Task: estimate the DFT (r2SCAN) result for TiNi6Zn (Cmmm).
Answer: magnetic moment 0.20 μB per atom